{"formula": "Sn₃S₂Se₄", "sg": "Cm", "xc": "SevenNet-0+D3(BJ) (machine-learned potential)", "remark": "without LO-TO splitting", "ω_max(Γ) [1/cm]": 261}
{"formula": "Fe₂SbAsS₂", "sg": "Pc", "xc": "MACE-MPA-0 (machine-learned potential)", "remark": "without LO-TO splitting", "ω_max(Γ) [1/cm]": 408}
{"formula": "AlGaIrRu", "sg": "P4mm", "xc": "PET-OMat-S (machine-learned potential)", "remark": "without LO-TO splitting", "ω_max(Γ) [1/cm]": 343}
{"formula": "ZnCdCaSb₂", "sg": "P3m1", "xc": "PET-MAD-S 1.6 (machine-learned potential)", "remark": "without LO-TO splitting", "ω_max(Γ) [1/cm]": 171}
{"formula": "Al₂CuAg₂", "sg": "C2/m", "xc": "PBE", "remark": "without LO-TO splitting", "ω_max(Γ) [1/cm]": 278}
{"formula": "SnZnAg₂O₄", "sg": "C2/m", "xc": "PBE", "remark": "without LO-TO splitting", "ω_max(Γ) [1/cm]": 596}
{"formula": "Ba2ScCAs", "sg": "P-6m2", "xc": "PET-OMat-S (machine-learned potential)", "remark": "without LO-TO splitting", "ω_max(Γ) [1/cm]": 267}
{"formula": "BiSi2NbO8", "sg": "I-4m2", "xc": "MACE-MPA-0 (machine-learned potential)", "remark": "without LO-TO splitting", "ω_max(Γ) [1/cm]": 984}
{"formula": "Pb₄SSeTe₂", "sg": "C2/m", "xc": "PBEsol", "remark": "without LO-TO splitting", "ω_max(Γ) [1/cm]": 165}
{"formula": "MoHfN₂", "sg": "P6̄m2", "xc": "PBEsol", "remark": "without LO-TO splitting", "ω_max(Γ) [1/cm]": 538}
{"formula": "BiNbLi₂O₆", "sg": "R3̄", "xc": "SevenNet-l3i5 (machine-learned potential)", "remark": "without LO-TO splitting", "ω_max(Γ) [1/cm]": 724}
{"formula": "SnHfS₂Se₂", "sg": "Pm", "xc": "SevenNet-0+D3(BJ) (machine-learned potential)", "remark": "without LO-TO splitting", "ω_max(Γ) [1/cm]": 292}
{"formula": "NiMo", "sg": "P4/mmm", "xc": "PBEsol", "remark": "without LO-TO splitting", "ω_max(Γ) [1/cm]": 246}
{"formula": "AlCuRhNi", "sg": "Pmm2", "xc": "PBEsol", "remark": "without LO-TO splitting", "ω_max(Γ) [1/cm]": 315}
{"formula": "NiLa₂S₄", "sg": "I4/mmm", "xc": "MACE-MPA-0 (machine-learned potential)", "remark": "without LO-TO splitting", "ω_max(Γ) [1/cm]": 268}
{"formula": "Li3PS2Se2", "sg": "Fmm2", "xc": "PBE", "remark": "without LO-TO splitting", "ω_max(Γ) [1/cm]": 505}
{"formula": "HfTiN2", "sg": "C2/m", "xc": "PET-MAD-S 1.6 (machine-learned potential)", "remark": "without LO-TO splitting", "ω_max(Γ) [1/cm]": 603}
{"formula": "SnAlAu₂", "sg": "P6̄m2", "xc": "PBEsol", "remark": "without LO-TO splitting", "ω_max(Γ) [1/cm]": 209}
{"formula": "AlInScN₃", "sg": "P3m1", "xc": "PBE", "remark": "without LO-TO splitting", "ω_max(Γ) [1/cm]": 647}
{"formula": "GaInS₃", "sg": "Cm", "xc": "PET-OMAD-S (machine-learned potential)", "remark": "without LO-TO splitting", "ω_max(Γ) [1/cm]": 371}
{"formula": "BiPdHf", "sg": "I4mm", "xc": "PET-OMat-S (machine-learned potential)", "remark": "without LO-TO splitting", "ω_max(Γ) [1/cm]": 149}
{"formula": "Pb₇S₆Se", "sg": "C2/m", "xc": "PET-OMAD-S (machine-learned potential)", "remark": "without LO-TO splitting", "ω_max(Γ) [1/cm]": 209}
{"formula": "ZrHfN₂", "sg": "C2/m", "xc": "PET-OMAD-S (machine-learned potential)", "remark": "without LO-TO splitting", "ω_max(Γ) [1/cm]": 549}
{"formula": "Al₃Cu₂Ni₂", "sg": "C2/m", "xc": "MACE-MPA-0 (machine-learned potential)", "remark": "without LO-TO splitting", "ω_max(Γ) [1/cm]": 374}
{"formula": "PtBi2", "sg": "I4/mmm", "xc": "MACE-MPA-0 (machine-learned potential)", "remark": "without LO-TO splitting", "ω_max(Γ) [1/cm]": 89}
{"formula": "FeMnSe₂", "sg": "P3̄m1", "xc": "PET-OMat-S (machine-learned potential)", "remark": "without LO-TO splitting", "ω_max(Γ) [1/cm]": 223}
{"formula": "MgLaAuAl", "sg": "F-43m", "xc": "revPBE", "remark": "without LO-TO splitting", "ω_max(Γ) [1/cm]": 224}
{"formula": "NbTaN", "sg": "P4/nmm", "xc": "PET-OMat-S (machine-learned potential)", "remark": "without LO-TO splitting", "ω_max(Γ) [1/cm]": 576}
{"formula": "Ni₂FeMn", "sg": "Pmmm", "xc": "MACE-MPA-0 (machine-learned potential)", "remark": "doubtful: it relaxed to a cell whose proportions differ from the given one's by over 8%; without LO-TO splitting", "ω_max(Γ) [1/cm]": 258}
{"formula": "AlMn₂Y₂Sb", "sg": "Amm2", "xc": "PBEsol", "remark": "without LO-TO splitting", "ω_max(Γ) [1/cm]": 329}
{"formula": "In2GaNAs2", "sg": "Imm2", "xc": "PET-OMAD-S (machine-learned potential)", "remark": "without LO-TO splitting", "ω_max(Γ) [1/cm]": 490}
{"formula": "CdPbSe₂", "sg": "Pmn2₁", "xc": "PBEsol", "remark": "without LO-TO splitting", "ω_max(Γ) [1/cm]": 167}